{"compound": "Cu2WO4", "space_group": "P-1", "method": "HSE06", "E_form [eV atom⁻¹]": -1.39}